First-principles data

With HSE06 ΔSCF on r2SCAN+rVV10 geometries, we obtain for a surface Hf atom (bonded to 5 O and N, and to Cl of the adsorbate; 1.2 Å below the adsorbate-free surface's top heavy atom) beside the adsorbed product of the step N-H* + HfCl4 → N-HfCl3* + HCl on HfO$_{2}$(001) (monoclinic, aminated, 3.8 bridging NH$_{2}$ + 3.8 bridging OH per nm²) (areal coverage of 0.95 per square nanometer) (remark: its lab check passed, but had no case like this; the surface is metastable, as it has a lower form; its calibration, in a metal, may not carry over; the product may have lower forms; less sure for a transition metal in a compound) an E$_{B}$(Hf 4f7/2) (adsorbate-free surface E$_{vac}$ = 0, calibrated to one experimental line) of 20.55 eV.